Computed values

At the r2SCAN meta-GGA level, an ordered alloy with Pb on 1 of 16 Cu sites in Cu (Fm-3m) (neutral Cu15Pb cell of symmetry Im-3m, in tension along [110], other stresses relaxed) shows an interatomic distance for the most elongated Cu–Cu neighbor pair under 0% tensile strain of 2.495 Å, an interatomic distance for the most elongated Cu–Cu neighbor pair under 1% tensile strain of 2.526 Å, an interatomic distance for the most elongated Cu–Cu neighbor pair under 2.5% tensile strain of 2.573 Å, an interatomic distance for the most elongated Cu–Cu neighbor pair under 5% tensile strain of 2.659 Å, an interatomic distance for the most elongated Cu–Cu neighbor pair under 6.2% tensile strain of 2.702 Å and an interatomic distance for the most elongated Cu–Cu neighbor pair under 6.8% tensile strain of 2.724 Å.